First-principles data

Within DFT-r2SCAN, PSr [P-62m, no. 189] is found to have a theoretical density of 3.46 g/cm^3, an E_compound − E_competing phases of -26 meV/atom and a cohesive energy Ec of 3.84 eV per atom.

TlCuHfS3 [Cmcm] was studied in DFT-r2SCAN, where its theoretical density equals 7.00 g/cm^3, its E_compound − E_competing phases equals -66 meV/atom and its cohesive energy Ec equals 4.70 eV per atom.